Computed values

We ran HSE06 on monoclinic zirconium oxide and found that its static dielectric constant κ is 19.2. Measurements on it find a static permittivity of 25 (monoclinic).

We ran r2SCAN on wurtz-stannite Cu<sub>2</sub>CdSiS<sub>4</sub> and found that its r2SCAN electronic dielectric constant is 6.72.

We ran r2SCAN on MnP-type platinum monogermanide and found that its compression modulus is 160 GPa.

When tetragonal BaCaHf<sub>2</sub>O<sub>6</sub> (No. 107) is calculated with r²SCAN+rVV10, the calculated band gap is 4.29 eV.